{"compound": "amorphous mixed oxide of indium, gallium and zinc in the atomic proportions 2:1:3", "system": "Ga atom (neighbours O at 1.82, 1.86, 1.87 and 1.88 Å; nearest metal Ga at 2.74 Å), sample 1, generated by quenching, no defect introduced", "method": "r2SCAN meta-GGA", "remark": "not checked against measurements; a learned potential made the glass", "initial-state Ga 1s binding-energy shift (relative to its element's mean in the defect-free film) [eV]": 0.09}
{"compound": "WF6(ads) on bare monoclinic-phase ZrO2(-111)", "system": "molecular adsorbate, areal density 0.75 nm⁻²", "method": "HSE06-D3//r2SCAN+rVV10", "remark": "not checked against measurements; at best metastable, as a reacted form is lower in r2SCAN+rVV10", "adsorption energy (negative if bound) [eV]": -2.67}
{"compound": "dipolar dissociation (DD) of an isolated InCl2(OSiH3) molecule by electron impact to give InCl2⁻ and isomerized SiH3O⁺", "method": "PBE0-D3(BJ)//ωB97X-D3(BJ)", "remark": "not checked against measurements", "thermochemical threshold energy at 0 K [eV]": 6.53}
{"compound": "reaction Ru(cymene)(chd)* → Ru(cyclo[CH2CHCHCHCHCH])(cymene)* + H* on Ru(10-15)", "system": "chd: 1,3-cyclohexadiene, cymene: p-cymene", "method": "harmonic transition-state theory on rev-vdW-DF2", "remark": "this method missed its lab check on barriers", "log10 of the forward rate constant in s⁻¹ (200 °C)": 13.0, "log10 of the forward rate constant in s⁻¹ (300 °C)": 13.0, "log10 of the forward rate constant in s⁻¹ (400 °C)": 13.0, "log10 of the backward rate constant in s⁻¹ (300 °C, per site at unit coverages)": 7.1, "log10 of the reaction probability per collision from the gas (300 °C)": 0.0}
{"compound": "isolated neutral N–Al diatomic system", "system": "lowest-energy state found, with respect to the isolated atoms", "method": "scalar-relativistic PBE0", "remark": "not checked against measurements", "interaction energy (0.3 Å apart) [eV]": 979.5, "interaction energy (0.35 Å apart) [eV]": 679.3, "interaction energy (0.4 Å apart) [eV]": 479.9, "interaction energy (0.45 Å apart) [eV]": 345.5, "interaction energy (0.5 Å apart) [eV]": 253.6, "interaction energy (0.6 Å apart) [eV]": 144.7}
{"compound": "model SiOCH: methylated a-SiO2, 2.8 Si-CH3 nm⁻², 1.4 OH nm⁻²", "system": "bis(ethylcyclopentadienyl)ruthenium adsorbed, 1.45 nm² supercell", "method": "transition-state theory on r2SCAN+rVV10", "remark": "not checked against measurements; one patch of a glass that a learned potential made; the slab may have a lower form", "Arrhenius activation energy of molecular desorption (250 °C) [eV]": 0.73, "log10 of the prefactor of molecular desorption in s⁻¹ (250 °C)": 17.3, "log10 of the rate constant of molecular desorption in s⁻¹ (150 °C)": 8.6, "log10 of the rate constant of molecular desorption in s⁻¹ (250 °C)": 10.3, "log10 of the rate constant of molecular desorption in s⁻¹ (350 °C)": 11.4, "log10 of the rate constant of molecular desorption in s⁻¹ (450 °C)": 12.2}
{"compound": "half-Heusler NiMgSb", "system": "relaxed using the r2SCAN functional", "method": "HSE06 + Boltzmann transport with a constant mean free path", "remark": "the same calculation in r2SCAN missed its lab check", "apparent carrier density from the size of the mean Hall coefficient at 295 K [×10²² cm⁻³]": 2.94, "Hall mobility at 295 K per nm of mean free path [cm²/(V s)]": 2.03}
{"compound": "In on B's site in free-standing monolayer h-BN", "method": "r2SCAN+rVV10 with spin–orbit coupling", "remark": "the electrons may not be bound; such values missed their lab check", "transition level above valence band (-1/-2) [eV]": 5.65, "transition level relative to the vacuum level (-1/-2) [eV]": -0.39}
{"compound": "L12 Pb3Na", "system": "relaxed using the r2SCAN functional", "method": "r2SCAN with spin–orbit coupling + Boltzmann transport with a constant mean free path", "remark": "the same calculation in r2SCAN missed its lab check", "apparent carrier density from the size of the mean Hall coefficient at 295 K [×10²² cm⁻³]": 2.09, "Hall mobility at 295 K per nm of mean free path [cm²/(V s)]": 2.19}
{"compound": "polar orthorhombic (Pca21) ZrO2 with Ge on 6.25% of the cation sites", "system": "(001) film at +1% biaxial strain, one quasi-random Zr30Ge2O64 cell, uniform polarization reversal with oxygen crossing the cation planes, through Pbcm", "method": "r2SCAN+rVV10", "remark": "this method missed its lab check; real films switch at far lower fields", "intrinsic coercive field from the path's steepest slope (forward) [MV/cm]": 18.1, "intrinsic coercive field from the path's steepest slope (backward) [MV/cm]": 18.1}
{"compound": "ZnInGaO4 (zinc indium gallium oxide)", "space_group": "R3m", "system": "Sn(Ga), ordered approximant, 1e20 defects/cc, each with charge +1, excl. free-carrier scattering, directional avg.", "method": "HSE06 (partly with r2SCAN force constants) + T-matrix and Boltzmann transport", "remark": "the same calculation in r2SCAN missed its lab check on dopants that give free carriers; the defect's scattering is probably a little low; the real, disordered material conducts heat much less well; probably a little high, from the phonon mesh", "reduction of the lattice thermal conductivity at 300 K [%]": 6.3, "added thermal resistivity at 300 K [m K/kW]": 2.7}
{"compound": "aqueous-phase Ge–H bond breaking induced by OH⁻ in the GeH(SiH3)F–H cluster representing SiGe", "system": "3 additional explicit water molecules, 1 M etchant, associative pathway, not the lowest path found", "method": "PBE0-D3(BJ)/SMD//B3LYP-D4", "remark": "this method missed its lab check; rough, as a constrained structure stands in for a saddle; ωB97M-V's barriers for Ge and SiGe are far above those from measured etch rates", "Gibbs energy barrier at 25 °C (largest rise from the reactants or any minimum reached first) [kJ/mol]": 91.5}
{"compound": "SiClCH2CHCH2 on the Co/Si-terminated (100) surface of CoSi", "method": "optB88-vdW//rev-vdW-DF2", "remark": "the same calculation in rev-vdW-DF2 missed its lab check", "formation energy (against CH4(g), SiH4(g), HCl(g) and H2(g)) [eV]": 0.17}
{"compound": "clean InP(110) surface", "system": "Cl atom (in Cl3Hf; bonded to Hf; Cl-Hf 2.34 Å; one of 2 alike) of the adsorbed product of the step HfCl4 → HfCl3* + Cl*, surface concentration Γ = 0.68 nm⁻²", "method": "r2SCAN+rVV10", "remark": "the product may have lower forms", "height above the adsorbate-free surface's top heavy atom [Å]": 1.7}
{"compound": "AlN (aluminum nitride)", "system": "N(i), charge -1, atom: Al with 4 N at 1.75 to 1.90 Å, 1.7 Å from the defect", "method": "HSE06 ΔSCF on r2SCAN geometries", "remark": "such values missed their lab check, which had only other elements", "core-level Al 2p binding-energy shift (relative to the perfect crystal) [eV]": -1.14}
{"compound": "silicon (100) surface, 2×1 dimer reconstruction, with one hydrogen atom on each dimer atom", "system": "reaction HfI4 → HfI3* + I* (opening one of the surface's Si-Si bonds), 1.18 nm² supercell, gas pressure 10 Pa", "method": "transition-state theory on r2SCAN+rVV10", "remark": "this method missed its lab check on sticking probabilities; a lower path may exist; with estimated vibrations", "log10 of the prefactor of the reaction from the adsorbed state in s⁻¹ (250 °C)": 12.1, "log10 of the rate constant of the reaction from the adsorbed state in s⁻¹ (250 °C)": -10.9}
{"compound": "germanium (100) surface, 2×1 dimer reconstruction, with one hydrogen atom on each dimer atom", "system": "reaction PH3 → PH2* + H*, 1.28 nm² supercell", "method": "HSE06-D3(BJ)//r2SCAN+rVV10", "remark": "not checked against measurements", "reaction energy (from the separated reactants to the adsorbed products) [eV]": -0.27}
{"compound": "monoclinic HfO2", "system": "Au(i), M_tot = 0 μ_B at q = +1, M_tot = 1 μ_B at q = 0", "method": "HISS", "remark": "one charge is never the lowest (negative U); the host also self-traps holes; such values missed their lab check", "emission width at 0 K (hole capture at charge 0) [eV]": 0.53}
{"compound": "an antiparallel bilayer of HfSe2 sliding from AbC AcB to AbC BaC stacking", "system": "under a vertical pressure of 8 GPa, sites lettered from the bottom, anions in capitals", "method": "r2SCAN+rVV10", "remark": "not checked against measurements", "lattice constant (fixed at the lone layer's) [Å]": 3.748, "change in the electrostatic potential step (vacuum above minus below) [mV]": -152.7, "switchable 2D polarization (half the magnitude of the change in the vertical dipole per area) [pC/m]": 0.676, "sliding barrier [meV per unit cell]": 60.04, "sliding barrier per area [meV/Å²]": 4.934, "peak interlayer shear stress [MPa]": 1138}
{"compound": "V2P", "space_group": "Pnma", "system": "r2SCAN structure, axes b < a < c", "method": "GGA-PBEsol", "mean Fermi velocity [×10⁵ m/s]": 3.08}
{"compound": "rock salt AlN with Zn on 4.17% of the cation sites and Zr on 4.17% of the cation sites", "system": "stress-free, one quasi-random Al44Zn2Zr2N48 cell", "method": "r2SCAN meta-GGA", "remark": "not checked against measurements", "lattice constant a [Å]": 4.087}
{"compound": "cyclo[CCHCH2CHCHCHCHCH]* → cyclo[CCCH2CHCHCHCHCH]* + H* on Cu(111)", "method": "r2SCAN+rVV10//rev-vdW-DF2", "remark": "not checked against measurements", "reaction energy (each species adsorbed separately) [eV]": 0.19}
{"compound": "wurtzite Al0.75Sc0.25N with Ga on 8.33% of the cation sites", "system": "(0001) film at +1% biaxial strain, one quasi-random Al32Sc12Ga4N48 cell, uniform polarization reversal through the layered hexagonal structure", "method": "r2SCAN+rVV10", "remark": "not checked against measurements", "switching barrier [meV per formula unit]": 240.8, "energy of the reversed state relative to the start, with the dopants left in place [meV per formula unit]": 5.0}
{"compound": "fluorinated wurtzite ZnO(10-10), with 11.9 F per nm²", "system": "surface O atom (bonded to 3 Zn, and to Hf of the adsorbate; 1.7 Å below the adsorbate-free surface's top heavy atom) beside reacted HfCl4 (split into Cl3Hf (on F, O and Zn) and Cl (on Zn)), surface concentration Γ = 0.75 nm⁻²", "method": "PBEsol ΔSCF on r2SCAN+rVV10 geometries", "remark": "its lab check passed, but had no case like this; the surface is metastable, as it has a lower form; other products may be lower", "core-level O 1s binding energy (from the vacuum level of the adsorbate-free surface, calibrated to one measured line) [eV]": 537.48, "core-level O 1s binding-energy shift (relative to the substrate's own line) [eV]": 0.28}